First-principles data

Crystal, Case, Theory, Remark, net Bader charge of the reacting Ta atom at the TS [e], net Bader charge of the reacting O atom at the TS [e], net Bader charge of the reacting Mo atom at the TS [e], net Bader charge of the reacting Cl atom at the TS [e]
amorphous Ta2O5 with 4.7 OH per nm², "reaction [C5H7O2]* + MoCl5 → Cl* + [C5H7O2]MoCl4* at a full inhibitor layer of acetylacetone (enol) (bound by Hacac + OH* → C5H7O2* + H2O; 3.1 per nm²), less one molecule per cell,, 1.27 nm² cell", r2SCAN+rVV10, one patch of a glass that a learned potential made; the slab has a lower form, 3.00, -1.21, 2.18, -0.56